Task: estimate the HSE06 on a learned potential's paths result for migration of the O vacancy in calcium metavanadate (space group C2/m) (ion charge: -2, path: the easiest).
Answer: E_mig 0.01 eV

Q: What does r2SCAN on a learned potential's paths give for migration of the Cu vacancy in MnCu3 (space group Pm-3m) (path: the easiest)?
A: The E_mig is 0.73 eV.

Task: estimate the r2SCAN result for Fe migration by the vacancy mechanism in Al2O3 (space group C2/m) (θ-phase, on Al's site, paired with a vacancy of Al, charge -3, unpaired electrons: 5).
Answer: migration energy (Em) parallel to [0 1 0] 2.57 eV, highest transition state energy for dopant hopping 1.97 eV, (1 0 0) in-plane migration barrier (upper bound) 2.88 eV and upper bound on the 3D migration barrier 2.93 eV

Task: estimate the HSE06 result for diffusion of interstitial Au in gallium antimonide (space group F-43m) (zinc-blende, 1+ charge state).
Answer: Em (3D) 0.32 eV

Q: What does r2SCAN give for In migration by the interstitial mechanism in Y3Al5O12 (space group Ia-3d) (garnet, charge +3)?
A: The Em (3D) is 1.31 eV.

Task: estimate the HSE06 result for diffusion of the Cl_O-V_O complex in zirconium oxide (space group P2_1/c) (monoclinic, 1+ charge state) (remark: At the highest saddle the closed shell isn't the lowest electronic state).
Answer: migration energy in the (1 0 0) plane 2.58 eV

Q: What does r2SCAN give for Na migration by the interstitial mechanism in SiO2 (α-quartz, charge +1) (remark: this method missed its lab check)?
A: The energy barrier to migration along [0 0 1] is 0.12 eV.

Task: estimate the HSE06 result for diffusion of interstitial As in silicon carbide (3C, 1+ charge state, unpaired electrons: 2) (remark: If the spin changes on the way, to 0 unpaired electrons, the barrier in r2SCAN could be as low as 3.18 eV; If the spin changes on the way, to 0 unpaired electrons, the barrier in HSE06 could be as low as 3.10 eV; this method missed its lab check).
Answer: Em (3D) 3.33 eV

Task: estimate the HSE06 result for diffusion of the In_Zn-V_Zn complex in zinc telluride (space group F-43m) (zinc-blende, 1- charge state).
Answer: Em (3D) 1.39 eV and highest transition state energy for dopant hopping 1.23 eV

Task: estimate the r2SCAN on a learned potential's paths result for migration of the Al vacancy in face-centered cubic aluminum (path: the easiest).
Answer: E_mig 0.78 eV

Task: estimate the HSE06 result for diffusion of interstitial Mo in silicon (space group Fd-3m) (diamond-cubic, neutral charge state) (remark: At the highest saddle the closed shell isn't the lowest electronic state; If the spin changes on the way, to 2 unpaired electrons, the barrier in r2SCAN could be as low as 2.26 eV; If the spin changes on the way, to 2 unpaired electrons, the barrier in HSE06 could be as low as 2.20 eV; If the spin changes on the way, to 4 unpaired electrons, the barrier in r2SCAN in the smaller cell could be as low as 2.32 eV).
Answer: Em (3D) 2.61 eV

Task: estimate the RPA+ on HSE06's orbitals result for diffusion of interstitial Sb in gallium(III) nitride (wurtzite, 1- charge state) (remark: In r2SCAN a form with the displaced host atom further from the guest, or the host further rearranged, lies up to 0.3 eV below the lowest compact form; this method missed its lab check).
Answer: diffusion barrier in the (0 0 1) plane 2.04 eV

Q: What does r2SCAN give for diffusion of interstitial Co in hafnium dioxide (space group Pca2_1) (polar orthorhombic, neutral charge state, unpaired electrons: 1)?
A: The migration energy (Em) parallel to [0 0 1] is 1.56 eV, the (0 1 0) in-plane migration barrier (upper bound) is 1.95 eV and the upper bound on the 3D migration barrier is 3.02 eV.

Task: estimate the r2SCAN result for Au migration by the interstitial mechanism in BAs (space group F-43m) (zinc-blende, charge -1).
Answer: migration energy in the (1 1 -1) plane 1.71 eV and upper bound on the 3D migration barrier 1.87 eV

Task: estimate the RPA+ on HSE06's orbitals result for O migration by the vacancy mechanism in LiTaO3 (rhombohedral, charge +2) (remark: not checked against measurements).
Answer: single-hop diffusion barrier at the shortest hop distance of 2.72 Å 0.98 eV

Q: What does r2SCAN give for Sb migration by the interstitial mechanism in AlAs (zinc-blende, charge -1) (remark: In r2SCAN a form with the displaced host atom further from the guest, or the host further rearranged, lies up to 0.6 eV below the lowest compact form)?
A: The Em (3D) is 0.70 eV.